Computed values

Crystal, Space group, System, Method, ΔE vs. the undeformed cell [meV atom⁻¹], ⟨σ∥⟩ (tension positive) [GPa]
Mo4SSe4Te3, P3m1, +1% biaxial strain in the (0001) plane, PET-OMat-S+D3(BJ) (machine-learned potential), 2.536, 1.893
monoclinic SnGaScMgN4, "Pm, No. 6", +1.2% biaxial strain in the (100) plane, DFT (PBE), 2.836, 2.754